Ru2Th (I4_1/amd, #141), barium replacing thorium, +1% equibiaxial strain parallel to (001), Ba doping level 12.5% / DFT-PBEsol / a-axis lattice constant 5.406 Å / lattice parameter c 7.494 Å / mean dopant–neighbour distance over the 16 closest atoms 3.229 Å / per-atom volume change ΔV/V_0 0.833 %
Ga2AsSb (P3m1), Sb_Ga^{×} defect (next to 1 As and 3 Sb), 36-atom host supercell / DFT-PBE (remark: doubtful) / M_tot per cell 0.467 μ_B / max. atomic spin moment m_s 0.043 μ_B